DFT results

At the rev-vdW-DF2 level, Ru(cyclo[CCHCHCHCHCH]) adsorbed on Ru(101̄1) shows a shortest bond between an Ru atom of the adsorbate and an Ru atom of the surface of 2.38 Å, a minimum adsorbate–surface C–Ru distance of 2.16 Å, a Ru–C bond length in the adsorbate of 2.03 Å and a maximum C–C bond distance in the adsorbate of 1.46 Å.